{"formula": "amorphous SiO2 surface bearing 4.1 OH groups per nm²", "case": "reaction [C4H7O2]* + Ru(tmm)(CO)3 → [C4H7O2]Ru(tmm)(CO)2* + CO (Ru(tmm)(CO)3 = tricarbonyl(trimethylenemethane)ruthenium) at a full inhibitor layer of butanoic acid (bound by nPrCOOH + OH* → C4H7O2* + H2O; 3.4 per nm²), 1.45 nm² cell, gas at 10 Pa", "xc": "transition-state theory on rev-vdW-DF2//r2SCAN+rVV10", "remark": "not checked against measurements; an unconfirmed saddle; one patch of a glass that a learned potential made; the slab has a lower form; with estimated vibrations", "log k (base 10, k in s⁻¹) for the surface reaction from the adsorbed state at 250 °C": -7.2}